| Crystal | Symmetry | Functional | (ρλ)_max (worst transport axis) [×10⁻¹⁶ Ω m²] |
|---|---|---|---|
| La3Rh4Si2 | C2/m | DFT (r2SCAN) | 42.3 |